First-principles data

PET-OMat-S (machine-learned potential) run on Hf2CoNi2PtSi4 [No. 8] finished: bulk modulus = 177 GPa